Calculated properties

We ran r2SCAN+rVV10 on Na single atom + 2 V_S2 (adjacent columns) in free-standing 1H-WS2 monolayer (at the top of the penetration barrier) and found that its structural deformation energy of the sheet is 2.40 eV.
When single W atom on S-deficient freestanding monolayer 1T-HfS2, one S atom removed from the top surface (at the top of the penetration barrier) is calculated with r2SCAN+rVV10, the structural deformation energy of the sheet is 4.23 eV.
When 1T-PtSe2 monolayer, free-standing, with adjacent upper-face and lower-face Se vacancies at minimum separation and one Sb atom (at the top of the penetration barrier) is calculated with r2SCAN+rVV10, the structural deformation energy of the sheet is 2.65 eV.
When Cu adatom on a free-standing h-BN monolayer with a 21.8° 5-7 grain boundary with N-N bonds (at the top of the penetration barrier) is calculated with r2SCAN+rVV10, the structural deformation energy of the sheet is 6.73 eV.
When one Br atom on freestanding N-doped porous graphene (one C₆ ring removed, N substituting for the 6 rim atoms) (permeation TS) is calculated with r2SCAN+rVV10 (remark: may not be converged), the energy penalty for distortion of the host sheet is 0.03 eV.
We ran r2SCAN+rVV10 on single K atom on Se-deficient freestanding monolayer 1T-PtSe2, one Se atom removed from the top surface (at the top of the penetration barrier) and found that its structural deformation energy of the sheet is 4.48 eV.
When one Sn atom on a free-standing 1H-TaS2 sheet with an O impurity on one S site of the upper surface (at the top of the penetration barrier) is calculated with rev-vdW-DF2, the structural deformation energy of the sheet is 5.58 eV.
We ran r2SCAN+rVV10 on one Cr atom on a free-standing 1H-WSe2 sheet with an O impurity on one Se site of the upper surface (at the top of the penetration barrier) and found that its structural deformation energy of the sheet is 5.66 eV.
We ran rev-vdW-DF2 on one Zr atom on free-standing pristine monolayer 1H-NbS2 (at the transition state for passing through) and found that its structural deformation energy of the sheet is 6.39 eV.
We ran rev-vdW-DF2 on one Bi atom on free-standing monolayer 1H-TaS2 with O in place of one S of the upper face (at the transition state for passing through) and found that its structural deformation energy of the sheet is 5.77 eV.
We ran r2SCAN+rVV10 on isolated Sb atom on substrate-free 1H-WS2 single layer with a same-side S vacancy pair on nearest-neighbour sites of the upper face (at the top of the penetration barrier) and found that its structural deformation energy of the sheet is 7.56 eV.
When one V atom on a free-standing pristine WS2 monolayer with the trigonal prismatic 1H structure (at the top of the penetration barrier) is calculated with r2SCAN+rVV10, the structural deformation energy of the sheet is 6.02 eV.
When single Ir atom on freestanding 1H-TaS2 monolayer with one S vacancy in the top S layer (at the top of the penetration barrier) is calculated with rev-vdW-DF2, the structural deformation energy of the sheet is 3.06 eV.
We ran r2SCAN+rVV10 on one Sn atom on suspended single-layer 1H-MoS2 with a vacancy cluster of one Mo plus three nearest-neighbour S atoms, cut from the top face (at the top of the penetration barrier) and found that its structural deformation energy of the sheet is 0.79 eV.
When single Ni atom on freestanding 1H-NbS2 monolayer with one S vacancy in the top S layer (at the top of the penetration barrier) is calculated with rev-vdW-DF2, the structural deformation energy of the sheet is 2.63 eV.
We ran r2SCAN+rVV10 on one strontium atom on a suspended hexagonal BN single layer with one nitrogen monovacancy (at the top of the penetration barrier) and found that its structural deformation energy of the sheet is 11.62 eV.
When single Ni atom on freestanding pristine monolayer 1T-SnS2 (at the top of the penetration barrier) is calculated with r2SCAN+rVV10, the structural deformation energy of the sheet is 2.13 eV.
When single Mo atom on Se-deficient freestanding monolayer 1T-PtSe2, one Se atom removed from the top surface (at the top of the penetration barrier) is calculated with r2SCAN+rVV10, the structural deformation energy of the sheet is 1.03 eV.
When isolated Bi atom on substrate-free 1H-MoS2 single layer with a same-side S vacancy pair on nearest-neighbour sites of the upper face (at the top of the penetration barrier) is calculated with r2SCAN+rVV10, the structural deformation energy of the sheet is 7.40 eV.
We ran r2SCAN+rVV10 on one Ti atom on a free-standing pristine MoS2 monolayer with the trigonal prismatic 1H structure (at the top of the penetration barrier) and found that its structural deformation energy of the sheet is 7.41 eV.
When one Mn atom on free-standing pristine monolayer 1H-MoSe2 (at the transition state for passing through) is calculated with r2SCAN+rVV10, the structural deformation energy of the sheet is 2.63 eV.
When a single Al atom on free-standing 1L 1H-MoS2 with one S vacancy in the upper face at ε = +6% (biaxial tension) (at the top of the penetration barrier) is calculated with r2SCAN+rVV10, the structural deformation energy of the sheet is 2.35 eV.
We ran r2SCAN+rVV10 on one In adatom on free-standing monolayer h-BN with a Stone-Wales defect (at the top of the penetration barrier) (remark: the atom heals the defect) and found that its structural deformation energy of the sheet is 5.63 eV.
We ran r2SCAN+rVV10 on one V atom on free-standing pristine monolayer 1T-SnS2 (at the transition state for passing through) and found that its structural deformation energy of the sheet is 6.72 eV.
When Ti adatom on a free-standing h-BN monolayer with a 21.8° 5-7 grain boundary with N-N bonds (at the top of the penetration barrier) is calculated with r2SCAN+rVV10 (remark: a lower path may be missing; the highest hop lies on one face, not in the crossing), the structural deformation energy of the sheet is 0.71 eV.
We ran r2SCAN+rVV10 on one K atom on free-standing monolayer 1H-MoSe2 with two neighbouring empty Se columns (at the transition state for passing through) and found that its structural deformation energy of the sheet is 0.90 eV.
When single Li atom on S-deficient freestanding monolayer 1T-TiS2, one S atom removed from the top surface (at the top of the penetration barrier) is calculated with r2SCAN+rVV10, the structural deformation energy of the sheet is 0.71 eV.
When single Na atom on free-standing ML 1H-TaS2 with one empty S column (at the top of the penetration barrier) is calculated with rev-vdW-DF2, the structural deformation energy of the sheet is 2.67 eV.
When a single Pt adatom on free-standing monolayer h-BN with an H-terminated six-atom ring vacancy (6 rim atoms, one H each) (at the top of the penetration barrier) is calculated with r2SCAN+rVV10 (remark: the highest hop lies on one face, not in the crossing), the structural deformation energy of the sheet is 0.58 eV.
We ran rev-vdW-DF2 on one Fe atom on free-standing monolayer 1H-TaS2 with O in place of one S of the upper face (at the transition state for passing through) (remark: the path crosses beside the opening) and found that its structural deformation energy of the sheet is 3.08 eV.
When 1T-SnS2 monolayer, free-standing, with adjacent upper-face and lower-face S vacancies at minimum separation and one Co atom (at the top of the penetration barrier) is calculated with r2SCAN+rVV10, the structural deformation energy of the sheet is 1.44 eV.
We ran r2SCAN+rVV10 on one Ni atom on free-standing pristine monolayer 1H-WSe2, at 2% biaxial tension (at the transition state for passing through) and found that its structural deformation energy of the sheet is 2.04 eV.